DFT results

Ag2Mg (001) surface [No. 63], 11.9 Å film by PET-OMAD-S (machine-learned potential) → surface energy γ 0.91 J/m^2
Si10GeCSn8 [P1] by HSE (remark: doubtful: the step to a band edge, which was taken from another method's bands, may not hold here) → calculated band-gap energy 0.00 eV
N2SiSr (010) surface [No. 14], 10.9 Å film by GGA-PBE → E_vac − E_VBM 3.61 eV
CoHfIrSi2 (110) surface [No. 67], 9.5 Å film by SevenNet-0 (machine-learned potential) → surface energy γ 1.58 J/m^2
NbPdSe6Ta [No. 8] by rev-vdW-DF2 (remark: doubtful: it includes the strain energy of another functional's geometry) → heat of formation -0.69 eV atom⁻¹
ε-gallium(II) selenide by PBE+D3(BJ) → cell length a 3.780 Å, c lattice constant 15.87 Å; vs experiment: a = 3.75, c = 15.9 Å (ε)
MnZrO3 [R3c], Ga substituting for Mn, 1 in 8 by GGA-PBE → substitutional energy 1.45 eV
As2Ga3Sb (100) surface [No. 5], 18.5 Å film by PET-OMAD-S (machine-learned potential) → surface energy γ 0.55 J/m^2
BiGeScTe4, 2D sheet by GGA-PBEsol (remark: doubtful) → electron affinity χ 4.82 eV
PbSn3Te4 [No. 221] by SevenNet-l3i5 (machine-learned potential) → cell volume per atom 33.6 Å3/atom
Ge7Pb [No. 156], point defect F_i⁰, 32-atom cell, Ge-rich by GGA-PBEsol (remark: doubtful: it includes the strain energy of another functional's geometry) → E_form -2.52 eV
ordered Mg0.5Zn0.5O [No. 156], point defect O_i⁰, 36-atom cell, from the pure elements by GGA-PBE (remark: doubtful: it includes the strain energy of another functional's geometry) → E_form 2.04 eV